At the PBEsol level, Mg<sub>3</sub>Cd<sub>2</sub>BeZn<sub>2</sub>S<sub>8</sub> (Cmm2) shows a volume of 21.0 Å³/atom.

At the PBEsol+D3(BJ) level, an atomically thin sheet of Sn2TeSSe2 (P2/m) (1 layer) (remark: doubtful) shows a work function of 5.02 eV.

At the r2SCAN+D3(BJ) level, a Ga<sub>4</sub>PAs<sub>2</sub>Sb(010) slab (Cm) (10.3 Å thick) shows a theoretical smallest direct gap of 1.076 eV.

At the PET-OMAD-S (machine-learned potential) level, a neutral missing nitrogen atom (v<sub>N</sub>) in B1 zirconium nitride (32-atom simulation cell, N-rich chemical potentials) shows a formation energy of 3.21 eV.